First-principles data

MgTaVCoIr2Sb3 (Cc, no. 9); r2SCAN; magnetic moment: 0.0 μ_B/atom